Calculated properties

[HSE06] silicon on the carbon site near the interface of nitrided SiO2 on 4H-SiC(11-20), 5.3 Å into the 4H-SiC from interface 2, at a site bonded to 4 Si (remark: one site in one model; shallow levels aren't counted): equilibrium defect charge at EF − EV = 0, referenced to the 4H-SiC valence band = 1 e, thermodynamically stable charge state with the Fermi level at the 4H-SiC CBM = 0.00 e